Simulation summary

crystal	space group	functional	lowest photon energy with direct absorption coefficient α_dir ≥ 1 μm⁻¹ [eV]	calculated energy difference ΔE (absorption onset minus band gap) [eV]	lowest photon energy with direct absorption coefficient α_dir ≥ 10 μm⁻¹ [eV]	589 nm absorption coefficient due to k-conserving transitions [per μm]	photovoltaic efficiency limit of a 0.5 μm film from direct optical transitions [%]
radium tin fluoride RaSnF4	No. 129	r2SCAN+rVV10 shifted to the HSE06 gap	4.51	0.05	4.53	0.00	0.0
C7H12O2	P21	r2SCAN+rVV10 shifted to the HSE06 gap	6.89	0.21	7.49	0.00	0.0
cesium lithium tantalum selenide CsLi2TaSe4	No. 40	r2SCAN+rVV10 shifted to the HSE06 gap	3.27	0.25	3.52	0.00	2.2
magnesium hafnium oxide Mg2HfO4	No. 12	r2SCAN shifted to the HSE06 gap	5.93	0.44	6.71	0.00	0.0
As1 F4 Na1	No. 14	r2SCAN+rVV10 shifted to the HSE06 gap	6.78	0.11	6.88	0.00	0.0
NiRe2O8·4H2O	No. 2	r2SCAN+U+rVV10 shifted to the HSE06 gap	4.90	0.19	5.30	0.00	0.0
Ca4AcO(BO3)3	Cm	r2SCAN shifted to the HSE06 gap	6.69	0.88	7.23	0.00	0.0
cesium calcium bromide CsCaBr3	No. 140	r2SCAN+rVV10 shifted to the HSE06 gap	6.04	0.20	6.29	0.00	0.0